compound  space group  theory  volume [Å³ per atom]
Co34Ga33Zr3  P4/m  r2SCAN meta-GGA  12.2
GeSnSr  Pnma  r2SCAN+rVV10  29.9
Na6Mg7Pt16  Fm-3m  r2SCAN meta-GGA  17.8
C2HfNp  R-3m  r2SCAN meta-GGA  14.0
Cl6InKNaRb  P2_1  HSEsol  28.9
Al33Co13Ti12Zn  P4/mmm  r2SCAN meta-GGA  13.8
Cr3O5  Cmcm  r2SCAN+rVV10  10.6
Al5GeZr2  Cmmm  DFT (PBEsol)  17.1